DFT results

Compound & Symmetry & Case & Functional & Remark & Cl adsorption energy (HSE06) [eV] \\
\hline
Al3Pd2Ti & P4/mmm, No. 123 & (110)-oriented surface & the study of adsorption in HSE06 (starting from r²SCAN's structures) & - & -1.494 \\
C2Ge2NbTi3 & P3m1, No. 156 & (10-10)-oriented surface & the study of adsorption in HSE06 (starting from r²SCAN's structures) & on one of two sides that nearly tie & -1.713 \\